{"compound": "bare W(110) slab", "system": "HfCl4 adsorbed on a full inhibitor layer of phenol (bound by phenol → C6H5O* + ½ H2; 2.7 per nm²), 1.48 nm² cell", "method": "r²SCAN+rVV10", "shortest Hf–O distance between the molecule and an inhibitor (Hf in the molecule, O in the inhibitor) [Å]": 2.13, "elevation of the precursor's Hf above the highest non-hydrogen atom of the undisturbed layer [Å]": 0.6, "net QTAIM (Bader) charge of the adsorbed species [e]": -0.11}
{"compound": "bare Pt(111) slab", "system": "tetrakis(dimethylamido)hafnium adsorbed on a full inhibitor layer of butylphosphonic acid (bound by BuPO3H2 → PC4H10O3* + ½ H2; 4.8 per nm²), less one molecule per cell,, 1.67 nm² cell", "method": "r²SCAN+rVV10", "remark": "the reference layer relaxed to a lower form", "shortest Hf–O distance between the molecule and an inhibitor (Hf in the molecule, O in the inhibitor) [Å]": 2.39, "elevation of the precursor's Hf above the highest non-hydrogen atom of the undisturbed layer [Å]": 2.3, "net QTAIM (Bader) charge of the adsorbed species [e]": 0.61}